1. SrCaPdSi3 (space group Fmmm): r2SCAN Sr 4d partial density of states at the Fermi level per eV per Sr atom 0.30, Ca 3d partial density of states at the Fermi level per eV per Ca atom 0.22, Pd 4d partial density of states at the Fermi level per eV per Pd atom 0.19, Si 3p partial density of states at the Fermi level per eV per Si atom 0.35
2. MgCoAl5 (space group P4/mmm): r2SCAN CIE L* 84, a* coordinate in CIELAB color space 1, CIELAB b* (+ yellow, − blue) 3, C* 3